First-principles data

* Ti4FeNi (No. 123): PBEsol density of states within about 0.2 eV of the Fermi level 0.895 states/eV per atom, shear modulus (Hill average) 70.31 GPa, Young's modulus (Hill average) 184.0 GPa, elastic constant C11 281.2 GPa, elastic constant C12 96.12 GPa, elastic constant C13 118.0 GPa
* hexagonal Mn3Ge (No. 194), -1.5% [0001] uniaxial strain: PBEsol density of states within about 0.2 eV of the Fermi level 1.274 states/eV per atom, spin polarisation near the Fermi level 53.35 %, largest spin moment on one atom 1.438 μB, energy relative to the unstrained cell 2.776 meV/atom, uniaxial stress, positive in tension -5.300 GPa; vs measured: unstrained Mn3Ge (hexagonal, P63/mmc): ordered moment = 2 μB (for Mn, neutron diffraction)
* Al3NPAs (P3m1), at 8 GPa: r2SCAN0 volume 16 Å³/atom
* ErCoAg (Imma): PBEsol density 10.69 g/cm³, mean distance to the nearest neighbour 2.735 Å, lattice constant a 5.140 Å, lattice constant b 5.430 Å, lattice constant c 7.440 Å, mean distance from the Ag site to its 6 nearest neighbours 2.663 Å
* MgBiO3 (No. 148), biaxial ε_∥ = -1%, (10-10) plane: LDA volume 13 Å³/atom
* Te2As2Se (C2/m): LDA theoretical band gap 0.3 eV; vs measured: Te2As2Se (amorphous): optical gap = 0.83 eV (298 K, photon energy where absorption coefficient is about 8 cm-1, optical transmission)
* Ba6Bi3IBr2 (C2/m): PBEsol volume 42 Å³/atom
* TaIr (No. 62): rev-vdW-DF2 density of states within about 0.2 eV of the Fermi level 0.521 states/eV per atom, energy relative to the P4/mmm structure 25.64 meV/atom
* Sr2IrZnC (P4/mmm), on the lattice of Sr2IrAuC: HSE06 density of states within about 0.2 eV of the Fermi level 0.425 states/eV per atom
* Mo2Co (No. 140): PBEsol bulk modulus 285 GPa
* SrIrZn2 (No. 160): vdW-DF resistivity times mean free path, ρλ (in the basal plane) 15.23 10⁻¹⁶ Ω m², resistivity times mean free path, ρλ (along c) 29.83 10⁻¹⁶ Ω m²
* Ca3SiO (Imma), +2% biaxial strain in the (001) plane: r2SCAN+D3(BJ) energy relative to the unstrained cell 7.577 meV/atom, mean in-plane stress, positive in tension 2.886 GPa